When the (001) surface of Al12Mo in Im-3, No. 204 (3.8-Å-thick slab) is calculated with DFT (PBEsol), the work function φ is 4.22 eV.
We ran PW91 on neutral F at an interstitial site in MgO (54-atom simulation cell, Mg-rich chemical potentials) (remark: doubtful: it includes the strain energy of another functional's geometry) and found that its E_f is 2.83 eV.
We ran r2SCAN meta-GGA on H on the O site in Os2CsO6 in I4_1/amd, No. 141 (site fraction 1/24) (remark: doubtful: the average over energy may be far from the value at the Fermi level itself, and can even change the other way) and found that its N(E) within ~0.4 eV of E_F is 0.533 states/eV per atom.
We ran PBE+D3(BJ) on the (010) surface of monoclinic Ga2S3 in Cc (9.8 Å film) (remark: doubtful: it includes the strain energy of another functional's geometry) and found that its surface energy σ is 0.63 J/m².
We ran DFT (PBEsol) on 6H-SiC in P6_3mc, No. 186 and found that its cell parameter a is 3.084 angstrom and its lattice parameter c is 15.13 angstrom. When it is measured, a = 3.082, c = 15.118 Å (6H, 298 K).
When a neutral As monovacancy (site 3 of 4) in GaAlIn4As6 in Cm, No. 8 (36-atom simulation cell) is calculated with DFT (PBEsol), the calculated largest energy gap near the Fermi level is 0.292 eV and the calculated electronic gap between occupied and empty levels is 0.000 eV.
When the (100) surface of MgSc2Ga2 in P4/mbm (10.9 Å film) is calculated with DFT (PBEsol) (remark: doubtful), the N(E) within ~0.2 eV of E_F is 0.899 states/eV per atom.
We ran rev-vdW-DF2 on the (100) surface of orthorhombic PtSi in Pnma, No. 62 (11.2-Å-thick slab) (remark: doubtful: it includes the strain energy of another functional's geometry) and found that its surface energy σ is 1.77 J/m².
When the (100) surface of beta-GaInO3 (12.7-Å-thick slab) is calculated with DFT (PBEsol), the mean nearest-neighbour distance is 1.908 angstrom, the geometric slab thickness excluding atomic radii is 10.64 angstrom and the smallest interatomic separation is 1.823 angstrom.
When a neutral Nb monovacancy in NbTiCN in R3m, No. 160 (relative to the pure elements, supercell of 28 atoms) is calculated with DFT (PBEsol), the E_f is 3.75 eV.
When the (110) surface of B2 MgLi in Pm-3m (9.7 Å film) is calculated with DFT (PBEsol), the work function φ is 3.57 eV.
We ran RPBE on a neutral O vacancy (site 3 of 5) in coesite (SiO2) in C2/c (24-atom cell, O-rich) (remark: doubtful: it includes the strain energy of another functional's geometry) and found that its E_f is 5.84 eV.